Simulation summary

| Formula | Case | Method | Remark | ΔE_B(Ga 2p3/2) relative to the substrate line [eV] |
|---|---|---|---|---|
| OH-covered β-Ga2O3(010) (terminal hydroxyl density 5.8 nm⁻², bridging hydroxyl density 5.8 nm⁻²) | surface Ga atom (bonded to 5 O, and to Cl of the adsorbate; 1.8 Å below the adsorbate-free surface's top heavy atom) beside the adsorbed product of the step O-H* + AlCl3 → O-AlCl2* + HCl, adsorbate coverage of 0.73 per nm² | HSE06 ΔSCF on r2SCAN+rVV10 geometries | its lab check passed, but had no case like this; the product may have lower forms | 0.07 |